First-principles data

Calculations on a magnesium substitutional on silicon adjacent to an oxygen substitutional on carbon in 4H-SiC (space group P63mc, #186) (4H polytype, charge -1, Cs symmetry, atom: the defect's O, with 2 Si and 1 Mg as neighbours) with DFT (r2SCAN) yield a single-atom spring constant k_max along the stiffest direction with all other atoms clamped of 22.1 eV/Å², a middle eigenvalue of the on-site force-constant matrix with all other atoms held fixed of 15.5 eV/Å² and a minimum principal value of the onsite force-constant tensor Φii (all other atoms clamped) of 7.73 eV/Å². With HSE06 on r²SCAN geometries, we obtain for a Ga atom (bonded to 4 O; 3.34 Å from the defect) at an O vacancy holding two H (charge 0; as two H on metals; the missing O was bonded to 3 Ga; nearest metals Ga at 1.6 Å, Ga at 2.0 Å, Ga at 2.1 Å, Ga at 3.0 Å and Ga at 3.6 Å) in glassy Ga2O3 (remark: such values missed their lab check; a learned potential made the glass) a ⁷¹Ga NMR quadrupolar coupling parameter C_Q of -20.7 MHz. Calculations on Mn in solid solution in ZrSi2 (space group Cmcm, #63) (chemical potentials bounded by the elemental phases or spontaneous vacancy formation, competing compounds not considered) with DFT (r2SCAN) (remark: this method missed its lab check) yield an activation energy for Zr-vacancy-mediated diffusion at equilibrium under Zr-rich conditions, referenced to the most stable site of 9.63 eV and a Si-rich equilibrium activation enthalpy of diffusion via V_Zr, with its most stable site as the zero of energy of 6.46 eV. Calculations on the reaction Mo(CH2CHCH2)Cp(CO)2* → Mo(CH2CCH2)Cp(CO)2* + H* on Mo(321) precovered with 1.8 CH2CHCH2 per nm² (1.67 nm² cell) with RPBE//rev-vdW-DF2 (remark: the layer rearranges into a higher form than its reference, and a lower one may exist; the search may have missed a lower arrangement of the layer) yield a transition-state level on the energy profile, with the gas-phase reactant as zero of -0.21 eV. Calculations on F diffusion into the Cu(100) surface (F at 1.7 atoms/nm², initial state the most stable surface site, final state the most stable site 2.15–4.3 Å beneath the surface) with rev-vdW-DF2 (remark: not checked against measurements; has an imaginary mode, so a lower structure may lie near; a lower route may have been missed; the saddle leads to a state with a displaced host atom) yield an overall energy barrier without zero-point correction of 3.12 eV, a barrier zero-point correction ΔZPE of -0.01 eV and a kinetic prefactor (300 °C) of 2.1e+12 s⁻¹. Calculations on a bilayer heterojunction with a SnS2 top layer and a polar CuGaP2Se6 bottom layer (√3×√3 SnS2 on the Cu-free side of the 1×1 polar layer, rotated 30°, polar layer strained to match and polarized away from the interface) with optB86b-vdW (remark: not checked against measurements) yield a theoretical band gap of 0.7 eV. Calculations on an O atom (bonded to 4 In at 2.13 to 2.32 Å) in amorphous In-Ga-Zn oxide (In:Ga:Zn = 3:2:1) (defect-free, quenched sample 8) with DFT (r2SCAN) (remark: such values missed their lab check; a learned potential made the glass) yield a ¹⁷O QCC (C_Q) of 2.52 MHz and an EFG tensor asymmetry of 0.23. With DFT (r2SCAN), we obtain for an O atom (bonded to 2 In and 1 Ga at 1.87 to 2.20 Å) in amorphous mixed oxide of indium, gallium and zinc in the atomic proportions 1:3:2 (pristine structure from quench run 8) (remark: such values missed their lab check; a learned potential made the glass) a ¹⁷O QCC (C_Q) of 3.97 MHz and an EFG tensor asymmetry of 0.31. Calculations on antipolar o-ZrO2 (Pbca) with 3.12% of cation sites occupied by Sr and 6.25% by Ta (relaxed lattice parameters and positions (zero stress), one Zr29Ta2SrO64 SQS, no configurational averaging) with DFT (PBEsol) (remark: not checked against measurements) yield a smallest pseudocubic lattice constant of 5.028 Å, a middle pseudocubic lattice parameter of 5.080 Å and a pseudocubic long-axis length of 5.252 Å. With r²SCAN-D4//ωB97X-D3(BJ), we obtain for the gas-phase ion-pair formation e⁻ + Mn(OH)(hfac) → Mn(hfac)⁺ + OH⁻ + e⁻ (hfac: hexafluoroacetylacetonato) (remark: not checked against measurements) a reaction threshold energy from thermochemistry at 0 K of 9.79 eV. With r²SCAN with half a core hole, we obtain for an O atom (neighbours Ga at 1.85 Å (which has 4 O), Ga at 1.86 Å (4 O), Ga at 1.93 Å (3 O); 3.13 Å from the defect) at an O vacancy (charge 0; the missing O was bonded to 3 Ga; nearest metals Ga at 1.4 Å, Ga at 1.6 Å, Ga at 2.3 Å, Ga at 3.4 Å and Zn at 3.4 Å) in non-crystalline Ga-Zn oxide of metal composition Ga:Zn = 2:1 (broadening width 1 eV, energies corrected to reproduce the experimental peak in ZnO) (remark: such values missed their lab check; a learned potential made the glass) an oxygen K-edge photoabsorption onset (defined by σ reaching 0.25 Mb) of 533.08 eV, an E_centroid (O K-edge XAS, 528–548 eV) of 539.34 eV, an O K-edge XAS peak position (1st of 3 peaks) of 536.0 eV, an O K-edge absorption peak energy (2nd of 3 peaks) of 538.8 eV and an O K-edge absorption peak energy (3rd of 3 peaks) of 546.0 eV. Calculations on a substitutional gallium atom adjacent to a substitutional platinum atom in Si-I (net charge -1 e) with DFT (r2SCAN) (remark: such values missed their lab check; the ground state's spin is unsure; one k-point can split like atoms by about 0.3 eV; the frozen core may make Si's shifts 10 to 20% too large) yield a Si 2p binding-energy shift from the defect-free crystal in the initial-state approximation (average of 2 atoms 4.0 Å from the defect center) of -0.40 eV, an average initial-state Si 2p core-level shift (CLS, binding-energy scale) from pristine bulk for 2 atoms in the shell 4.1 Å from the defect center, lower in value of the shell's 2 environments of -0.41 eV, an initial-state Si 2p core-level shift (CLS, binding-energy scale) from pristine bulk for one atom in the shell 4.1 Å from the defect center, higher in value of the shell's 2 site classes of -0.33 eV, a Si 2p binding energy shift from the defect-free crystal in the initial-state approximation, for one atom 4.7 Å from the defect centre (lower value of 2 site types at this distance) of -0.31 eV and an initial-state Si 2p core-level binding energy shift relative to the pristine crystal, averaged over 2 atoms at 4.7 Å from the defect center (higher value of 2 inequivalent site types at that distance) of -0.20 eV. With r²SCAN+rVV10, we obtain for the reaction Y-O-H* + Zr(NMe2)4 → Y-O-Zr(NMe2)3* + HNMe2 (next cycle's ligand exchange; following O-H* + YCp3 → O-Y(C5H5)2* + CpH and then O-Y(C5H5)2* + H2O → O-Y(C5H5)(OH)* + CpH and then O-Y(C5H5)(OH)* + H2O → O-Y(OH)2* + CpH; the grafted Y is bonded to three O and one OH of the surface) on (101)-oriented alpha-cristobalite SiO2 with a silanol number of 4.9 OH/nm2 (all single silanols) (1.63 nm² supercell) (remark: a surface group had already gained or lost an atom, unlike in the equation; the starting fragment isn't quite the equation's) an energy of the slab's highest occupied state with respect to vacuum after reaction and desorption of any gaseous byproduct of -4.94 eV, a slab LUMO energy relative to vacuum after the reaction step (any gaseous product removed) of -0.96 eV and a change in outward dipole moment per cell from the pre-reaction to the post-reaction surface (any gaseous product removed) of 0.27 e Å. With RPBE on rescaled r²SCAN geometries, we obtain for N trapped at a vacancy of Ni in NiSi2 (space group Fm-3m) (N next to 3 Si, including the vacancy's formation, N taken from N2 gas, removed Ni referred to the pure element) (remark: not checked against measurements) an energy of solution ΔE_sol (ZPE not included) of 2.95 eV and a zero-point-corrected dissolution energy (zero-point term from r²SCAN) of 2.99 eV. With hybrid DFT (HSE06), we obtain for an O atom (bonded to 1 O at 1.46 Å, 1 Zn at 2.02 Å and 1 In at 2.17 Å; bonded to the added O; 0.6 Å into the amorphous InGaZn4O7 from the interface) at interstitial O (charge 0; 0.3 Å into the amorphous Al2O3 from the interface) in a stack of amorphous Al2O3/amorphous InGaZn4O7 heterostructure (remark: one small model of the interface) an IAO-derived net atomic charge q(O) in the ground state of -0.55 e. With HSE06 on r²SCAN geometries, we obtain for an O atom (bonded to 2 Ga and 2 Zn at 1.83 to 2.47 Å) in non-crystalline Ga-Zn oxide of metal composition Ga:Zn = 1:1 (pristine structure from quench run 8) (remark: such values missed their lab check; a learned potential made the glass) a ¹⁷O QCC (C_Q) of 4.99 MHz. Calculations on one impact of a neutral 25 eV F atom on free monolayer of h-BN (incident along the normal, aimed at a point 0.1 Å from the highest B atom, on a line that passes 0.10 Å from B at the top and 1.38 Å from N at the top, slab at 0 K) with r²SCAN molecular dynamics (remark: not checked against measurements; a longer run might end differently; an atom too slow to escape was removed all the same; one trajectory, not a mean) yield a no. of slab bonds still broken at the end of 0.00. Calculations on a sodium substitutional on vanadium in V2N (space group P-31m, #162) with DFT (r2SCAN) yield a partial charge on sodium from Bader analysis of 0.76 e, an atomic magnetic moment of sodium of 0 Bohr magnetons, a defect relaxation volume of 4.5 Å3 and a shortest Na-N interatomic distance of 2.10 Å. Calculations on a short-circuited Ru(0001)/HfO2(111)/Ru(0001) capacitor with a polar Pca2_1 film (6 cation planes thick, hcp Ru strained to fit the film, abrupt single-domain model, polarization counted from cubic fluorite, with 1/2 O removed for each outermost cation at its top interface, polarized toward the top interface) with LDA on r²SCAN+rVV10 geometries (remark: not checked against measurements; includes any change in the interface's reconstruction) yield a relative formation energy ΔEf (stoichiometric interface as zero, O2 reservoir at 0 K, uncorrected) of 4.00 eV per O removed. Calculations on an In atom (bonded to 4 O; to 5 O without the defect; 1.73 Å from the defect) at an O vacancy with one H 3.7 Å away (charge -1; as H on metal; the missing O was bonded to 1 In and 2 Zn; the metals nearest to the vacant site are In at 1.7 Å, Zn at 1.8 Å, Zn at 1.9 Å, Zn at 2.5 Å and Zn at 3.2 Å) in reduced-density amorphous InGaZnO4 (ρ = 5.24 g cm⁻³) with LAK on r²SCAN geometries (remark: such values missed their lab check, which had only other elements; a learned potential made the glass; metals trap two of the electrons, and in HSE06 such forms are almost never as stable as charge +1) yield a ¹¹⁵In quadrupole coupling C_Q (eQV_zz/h) of 336 MHz. With r²SCAN+rVV10, we obtain for a single Au adatom on bare rutile TiO2(110) (remark: depends on the slab's thickness) a shortest distance to an O atom at the most stable adsorption site of 2.25 Å, an adatom z coordinate at its ground-state site, with the clean surface's topmost atom at z = 0 of 1.15 Å, a QTAIM (Bader) charge at the minimum-energy site of 0.04 e and an adatom spin moment magnitude (Hirshfeld) at the preferred adsorption site of 0.68 Bohr magnetons. Calculations on a tungsten substitutional on silicon in Si2CN4 (space group Aea2, #41) with DD-RSH-CAM (remark: spin-orbit coupling matters here, and is left out; less sure for a partly filled d or f shell; the carriers may be the host's own; a charge may not be stable) yield a trap level Et − Ev (0/−) of 5.22 eV, a trap depth Ec − Et (0/−) of 2.23 eV, a trap level Et − Ev (−/3−) of 6.26 eV, a trap depth Ec − Et (−/3−) of 1.20 eV, a trap level Et − Ev (3−/4−) of 6.66 eV and a trap depth Ec − Et (3−/4−) of 0.80 eV. Calculations on Si-for-Mo substitution at the (114)[1-10] symmetric tilt grain boundary in MoSi2 with the C11b structure (in place of an molybdenum atom 1.3 Å from the boundary plane, one antisite atom per 0.81 nm²) with DFT (r2SCAN) (remark: not checked against measurements; the antisite atom relaxes over 1 Å off that site) yield a ΔE_seg from a substitutional site in bulk MoSi2 (negative = attractive) of -1.70 eV. With RPBE, we obtain for CdTe (space group F-43m, #216) (under [100] uniaxial compressive stress) a compressive true stress σ_true at 12% compressive strain of 1.97 GPa, a compressive true stress σ_true at 14% compressive strain of 2.17 GPa, a compressive true stress σ_true at 16% compressive strain of 2.34 GPa, a compressive true stress σ_true at 18% compressive strain of 2.48 GPa, a compressive true stress σ_true at 20% compressive strain of 2.62 GPa and a compressive true stress σ_true at 22% compressive strain of 2.75 GPa.